Calculations on NiFe₂MnO₆ [P1̄] with PBE+U yield a heat of formation of -1.5 eV atom⁻¹.
Calculations on NiCoFe₂ [Pmma] with PBEsol yield a heat of formation of 0.0 eV atom⁻¹.
Calculations on rutile TiO₂ with LDA yield a heat of formation of -3.4 eV atom⁻¹. In the lab, it shows a formation enthalpy of -945 kJ/mol (rutile, 298 K).
With PBE, we obtain for RuTiO₄ [Pmn2₁] (remark: doubtful: it includes the strain energy of another functional's geometry) a heat of formation of -2.0 eV atom⁻¹.